## zinc-blende GaAs, As_Ga–V_Ga pair, charge -2, spin 1/2, about Cs symmetry, nucleus: As with 3 Ga at 2.43 to 2.44 Å, 7.84 Å from the atom with the most spin
r2SCAN on HSE06 geometries results
remark: rough, as it's sensitive to the k-mesh
eQV_zz/h at the ⁷⁵As nucleus: -35.0 MHz

## diffusion of the pair of substitutional Ti and a vacancy on Si sites along the (112)[1-10] symmetric tilt grain boundary in C11b WSi2
PBEsol results
remark: not checked against measurements
defect formation energy at the boundary minus that of the same defect in bulk WSi2: -2.15 eV

## TiN(111) slab capped by a complete layer of NH in place of the next N plane, In atom (in C2H6In; bonded to 2 C, and to 2 N of the surface) of the adsorbed product of the step N-H* + InMe3 → N-InMe2* + CH4, at a coverage of 1.08/nm²
r2SCAN on r2SCAN+rVV10 geometries results
remark: an idealized termination; the product may have lower forms; the hole is probably overscreened in this small cell
In Bader charge (core-hole state, incl. hole charge): 1.66 e
adsorbate's uptake of Bader electrons in response to core ionisation (overstates the charge transfer): 0.59

## amorphous Co65Ti35, melt-quenched, begun with parallel moments
PBEsol results
remark: a learned potential made the glass
average absolute atomic magnetic moment: 0.30 μB
peak magnitude of the atomic magnetic moments: 1.36 μB

## 180° (11-20) domain wall in the R3c phase of LiTaO3, Y wall, (0001) biaxial strain ε = -2%
r2SCAN+rVV10 results
remark: not checked against measurements
electric field that suppresses the barrier to collective motion of the entire domain wall at 0 K: 5.5 MV/cm

## layered hexagonal (held flat) AlN with Ca on 16.7% of the cation sites and Si on 16.7% of the cation sites, clamped to the wurtzite phase's (0001) plane at +2% biaxial strain, one quasi-random Al32Ca8Si8N48 cell
r2SCAN+rVV10 results
remark: not checked against measurements
a lattice parameter: 3.244 Å
lattice constant c: 4.514 Å

## Al3Hf in I4/mmm, TiAl3-type (D0_22), 0.2 at.% Al-rich
PBEsol + dilute-defect thermodynamics results
remark: the same calculation in r2SCAN missed its lab check on diffusion in compounds; a lower path may exist
effective Ea of diffusion by the divacancy mechanism at 300 °C, c direction, sum of formation and migration energies: 5.07 eV
Q_eff (Hf interstitial, ∥ c, 300 °C), formation plus migration: 6.15 eV

## NbAl3 in I4/mmm, vacancy-assisted La migration, Al-site substitutional–vacancy pair, vacancy also on the Al site
RPBE on r2SCAN geometries results
remark: not checked against measurements; activation energies built on it missed their lab check
migration energy in the (001) plane: 2.55 eV
upper-bound activation energy for migration in three dimensions: 2.94 eV
peak energy of the highest impurity–vacancy exchange step, measured from the most strongly bound impurity–vacancy pair: 2.55 eV

## HfZrO4 in Pc, N_O–Ta_Hf pair, polar orthorhombic phase, Hf and Zr in alternate (001) planes, charge +1, spin 1/2, on the O site with 2 Hf and 1 Zr at a mean 2.11 Å, about C1 symmetry, nucleus: N with 1 Ta at 2.00 Å, 1 Hf at 2.25 Å and 1 Zr at 2.28 Å, part of the defect and with the most spin
HSE06 results
remark: this charge is never the stable one
l = 1 component of the spin population in the atom's PAW sphere: 0.525 electrons

## amorphous gallium zinc oxide with an atomic Ga:Zn ratio of 1:2, Zn atom (bonded to 3 O; to 4 O without the defect; 2.41 Å from the defect) at an O vacancy (charge +2; the missing O was bonded to 1 Ga and 2 Zn; nearest metals Zn at 2.4 Å, Ga at 2.4 Å, Zn at 3.0 Å, Zn at 3.2 Å and Zn at 3.5 Å)
r2SCAN results
remark: not checked against measurements; a learned potential made the glass; without the cell's charged background, about 0.2 eV higher per unit of positive charge; with the core hole its sign may differ
initial-state ΔBE(Zn 1s) vs. the Zn mean in the defect-free film: 0.94 eV
initial-state Zn 1s core-level shift (CLS) from the same atom's binding energy in the pristine structure: 1.30 eV

## amorphous In-Ga-Zn oxide (In:Ga:Zn = 1:4:1), O atom (bonded to 1 In and 2 Ga; 3.27 Å from the defect) at an O vacancy (charge +2; the missing O was bonded to 3 Ga; nearest metals Ga at 2.4 Å, Ga at 2.7 Å, Ga at 2.9 Å, Ga at 3.3 Å and Ga at 3.5 Å)
r2SCAN results
remark: such values missed their lab check; a learned potential made the glass
nuclear quadrupole coupling constant C_Q of ¹⁷O: 5.35 MHz
EFG tensor asymmetry: 0.47

## SiO2 (nitrided) on SiC (4H polytype, (11-20) plane), O atom (bonded to 1 H at 0.97 Å and 2 Si at 1.74 to 1.75 Å; bonded to the added H; 3.3 Å into the amorphous SiO2 from the interface) at interstitial H (charge +1; 3.1 Å into the amorphous SiO2 from the interface) in a stack
HSE06 ΔSCF results
remark: atoms' shifts narrowly missed their lab check; one small model of the interface
O 1s core-level shift with respect to the mean binding energy in the interior of a-SiO2 without the defect: 4.10 eV

## Ir in Fm-3m, pair of substitutional manganese (replacing iridium) and interstitial carbon atoms, 108-site supercell, pair separation 3.37 Å, 3 common host neighbors, C coordinated by 6 Ir
r2SCAN results
relaxation volume change ΔV_rel on pairing: 0.1 Å3
max. displacement of a matrix atom: 0.11 Å
Bader charge on Mn: 0.99 e
minimum Mn-Ir distance: 2.69 Å
displacement of Mn from the ideal lattice site: 0.04 Å
Bader charge on C: -0.61 e

## trigonal Te, Pt_i center
DD-RSH-CAM results
shortest Pt–Te separation, defect charge 0: 2.55 Å

## bare W(110), Cl atom (bonded to 3 W of the surface) of the adsorbed product of the step BCl3 → BCl2* + Cl*, coverage 0.88 per nm²
r2SCAN ΔSCF on r2SCAN+rVV10 geometries results
remark: not checked against measurements; the product may have lower forms
Cl 2p3/2 binding energy shift relative to Cl bonded to B in gas-phase BCl3 (work function of the adsorbate-free surface added): -2.32 eV
Cl 2p3/2 BE shift, initial-state part (adsorbate-free surface WF added, reference: Cl bonded to B in gas-phase BCl3): 1.16 eV
Cl 2p3/2 BE shift due to final-state effects, referenced to Cl bound to B in BCl3 vapor (WF of the adsorbate-free surface added to the BE): -3.48 eV

## reaction RuCl* → Ru* + Cl* on Ru/Si-terminated CsCl-type RuSi(110) precovered with 14.4 Si per nm², in-plane cell area 0.97 nm²
r2SCAN+rVV10//rev-vdW-DF2 results
remark: this method puts whole depositions too far uphill; an adsorbed state may be short-lived; the surface itself rearranges
ΔE_rxn (species adsorbed separately): -0.21 eV

## Cu on an Al site at the Al-terminated θ-CuAl2(001)/N-terminated WC-type TaN(0001) coincidence interface, one antisite atom per 1.08 nm², 3:15 coincidence of surface cells, 15° rotation, TaN strained by 0.1% and -3.7%
RPBE results
remark: the same calculation in r2SCAN missed its lab check; an idealized interface, with no sites tried inside the TaN; the fracture surfaces are metastable; the conductor would break within itself first
ΔW_sep per antisite (Rice–Wang), antisite on the CuAl2 fracture surface, negative if embrittling: -0.54 eV

## bare (111) surface of cubic bixbyite Y2O3, O atom (bonded to Mo, and to Y of the surface) of intact adsorbed MoO2Cl2, at a coverage of 0.52/nm²
PBEsol ΔSCF on r2SCAN+rVV10 geometries results
remark: its lab check passed, but had no case like this; partly dissociated, with a bond stretched by over 18%; at best metastable, as a reacted form is lower; less sure, as electrons probably drifted into a level that the hole pulls down
O 1s BE (vs. E_vac of the adsorbate-free surface, one-point calibration to experiment): 535.91 eV
XPS chemical shift of O 1s from the substrate component: 1.87 eV

## WN in Pm-3m, Pt_W center, chemical potentials bounded by the elemental phases or spontaneous vacancy formation, competing compounds not considered
RPBE on r2SCAN geometries results
remark: not checked against measurements
solution energy of Pt under W-rich conditions, relative to bulk Pt: 3.14 eV
solution energy of Pt under N-rich conditions, relative to bulk Pt: 2.67 eV

## wurtzite GaN in P63mc, Li on Ga's site next to Sn on Ga's site, charge 0, spin 1/2, about C1 symmetry, nucleus: Ga with 4 N at 1.94 to 1.95 Å, 3.51 Å from the atom with the most spin
PBEsol on HSE06 geometries results
nuclear quadrupole coupling constant (NQCC) of gallium-69: 1.06 MHz
spin density integrated over the atom's Voronoi cell: -0.001 electrons

## diamond (C), In_C center, charge +1, spin 1, about C3v symmetry, nucleus: C with 3 C at 1.48 to 1.50 Å and 1 In at 1.93 Å, with the most spin, mean of 3 alike
r2SCAN on HSE06 geometries results
remark: in a test radical the isotropic part was over 25% off the all-electron value
A_iso(¹³C): 29.1 MHz
axial component b of the carbon-13 hyperfine tensor (A∥ = a + 2b): 19.9 MHz

## gas-phase abstraction reaction of RhF6 with GeH3 to give RhF5 and GeH3F
PBE0-D3(BJ)//ωB97X-D3(BJ) results
remark: the same calculation in ωB97M-V missed its lab check on transition metals' reaction enthalpies
enthalpy of reaction at 298 K: -332.5 kJ/mol

## o-Hf0.5Zr0.5O2(100) on a-SiO2, O atom (bonded to 1 Si at 1.62 Å, 1 Zr at 2.17 Å and 1 Hf at 2.45 Å; 2.9 Å from the defect's centre; 0.2 Å into the amorphous SiO2 from the interface) at an O vacancy with added Cl (charge +1; 0.6 Å into the orthorhombic Hf0.5Zr0.5O2 from the interface) in a stack
r2SCAN ΔSCF on HSE06 geometries results
remark: atoms' shifts narrowly missed their lab check; one small model of the interface; the alloy is an ordered stand-in; includes this model's interface dipole
oxygen 1s binding-energy shift relative to the mean line inside defect-free orthorhombic Hf0.5Zr0.5O2: 0.84 eV

## hexagonal La2O3, H_i–O_i pair, charge -1, at a 6-fold site of O, C2h symmetry, local vibrational mode: the highest of 5, a bend or wag of H across its bonds to O and O
HSE06 at r2SCAN's lattice results
remark: the structure may be metastable in r2SCAN
harmonic vibrational frequency (70-site supercell, single k-point): 1330 cm-1

## wurtzite AlN, Si_Al–V_N pair, charge +1, spin 1/2, about Cs symmetry, nucleus: Al with 4 N at 1.87 to 1.92 Å, 3.09 Å from the atom with the most spin, mean of 2 alike
PBEsol on HSE06 geometries results
²⁷Al CQ: 3.59 MHz
spin density integrated over the atom's Voronoi cell: 0.007 electrons

## cubic In2O3, N_O–Zn_In pair, charge +3, C1 symmetry, local vibrational mode: the 2nd highest of 3, an asymmetric O-N-O stretch
r2SCAN results
fraction of the mode's kinetic energy localized on the defect's N atom: 0.61
fraction of the mode's kinetic energy on one O atom 1.35 Å from the defect N atom: 0.20
fraction of the mode's kinetic energy on one O atom 1.34 Å from the defect N atom: 0.17
angle between ⟨110⟩ and the displacement of the defect N atom: 4 degrees

## hydroxylated α-Al2O3(1-102) surface with 4.1 terminal and 4.1 bridging OH groups per nm², band of the O-H stretch of OH bonded to Al (one mode per cell) at the reacting site before the step O-H* + SiMe3(NMe2) → O-SiMe3* + HNMe2, in-plane cell area of 1.2 nm²
r2SCAN+rVV10 results
avg. bond length (stretching bonds): 0.958 Å
Cartesian force constant of the bonded pair projected onto the bond axis: 51.0 eV/Å²

## low-k organosilicate glass (SiCOH) with a 1:1 CH3:Si ratio (Si22C22O33H66 supercell), reaction Si-CH3 + H2S → Si-SH + CH4 of one molecule with one Si-CH3 bond, mean value for 3 representative bonds
rev-vdW-DF2 on r2SCAN+rVV10 geometries results
remark: barely checked against measurements; the glass is a bond-switching model; probably about 0.2 eV too low, to judge by coupled cluster on molecules
reaction barrier measured from the free molecule and the empty glass: 2.31 eV
activation energy relative to the molecule's lowest-energy state next to the bond: 2.51 eV

## clean silver (111) surface, ordered monolayer of the carboxylic acid C12H22O2 (R-COOH → RCOO* + ½ H2, R = undec-10-enyl), 2-molecule cell, 3.97 molecules/nm²
optB88-vdW on rev-vdW-DF2 geometries results
remark: not checked against measurements
average reaction energy per adsorbate (uncoated surface and gas as reference, negative = favourable): -1.55 eV

## a-In–Ga–Zn–O with cation ratio In:Ga:Zn = 3:2:1, O atom (bonded to 2 Ga; to 1 In and 2 Ga without the defect; 3.69 Å from the defect) at interstitial H (charge -1; as a hydroxyl; nearest metals Ga at 2.3 Å, In at 2.5 Å, Ga at 2.5 Å, In at 2.6 Å and In at 2.9 Å)
HSE06 on r2SCAN geometries results
remark: such values missed their lab check; a learned potential made the glass; metals trap two of the electrons, and in HSE06 such forms are almost never as stable as charge +1; includes a lasting rearrangement of the glass
nuclear quadrupole coupling constant C_Q of ¹⁷O: -4.96 MHz

## lone B ad-atom on Pt(100)
r2SCAN+rVV10 results
distance to the closest Pt atom at the energetically most favorable site: 2.06 Å
height h at the preferred adsorption site, above the top atom of the clean surface: 0.44 Å
Bader charge in the ground-state adsorption site: 0.58 e
size of the adatom's Hirshfeld spin moment at its lowest-energy binding site: 0.00 μB

## AlAs in F-43m, B_Al substitutional defect at a 90° Shockley partial with As core, Burgers vector 1/6⟨112⟩, line along ⟨110⟩, glide plane (111), core structure: glide set, with the double-period reconstruction, one defect per 16.1 Å of line
r2SCAN results
remark: this method missed its lab check in Si
defect–dislocation binding energy for q = 0, positive for attraction: 0.46 eV